Simulation summary

Task: estimate the r²SCAN on r²SCAN+rVV10 geometries result for one Xe atom in amorphous SiO₂ network (remark: not checked against measurements; a learned potential made the glass).
Answer: solution energy at the lowest site (from the free gas, negative if bound, median over 5 cells) 0.06 eV